Crystal & System & Theory & Remark & Result \\
\hline
Ru(DMBD)(CO)3/O3/H2 ABC-type thermal ALD process for Ru on Ru(0001) & doses: 10 Pa for 2 s then 100 Pa for 10 s then 100 Pa for 10 s, with 5 s purges, dmbd: 2,3-dimethylbutadiene & a mean-field microkinetic model on rev-vdW-DF2 (worse than guessing on published processes) & this model missed its lab check; the model has no sink for the precursor's carbon, so any that stays limits growth; rests on which adsorbates are assumed to crowd each other; the precursor may go on decomposing, so the real window may end far lower; the film may be impure & lower bound of the atomic layer deposition temperature window, scanned over 50–400 °C 175 °C \\
hexagonal molybdenum disilicide & interstitial tantalum atom & r²SCAN with HSE06 band edges & a lower state may be missing; the guest may have taken a host atom's site; a further charge may be stable; this method missed its lab check & most positive stable charge 1 e; lower end of the stable charge-state range -1 e \\
amorphous In-Ga-Zn oxide (In:Ga:Zn = 1:2:1) & Ga atom (bonded to 4 O; 3.84 Å from the defect) at an O vacancy holding one H (charge -1; as H on metal; the missing O was bonded to 1 In and 2 Ga; nearest metals In at 1.6 Å, Ga at 1.7 Å, Ga at 2.0 Å, Zn at 3.4 Å and In at 3.8 Å) & HSE06 on r²SCAN geometries & such values missed their lab check; a learned potential made the glass; metals trap two of the electrons, and in HSE06 such forms are almost never as stable as charge +1 & ⁷¹Ga quadrupole coupling constant (C_Q) 19.6 MHz \\
cyclo[C(CH2CH2)CHCHCHCH]* + * → cyclo[C(CHCH2)CHCHCHCH]* + H* over Mo(110) & - & rev-vdW-DF2 & not checked against measurements & reaction energy for separately adsorbed reactants and products -0.88 eV \\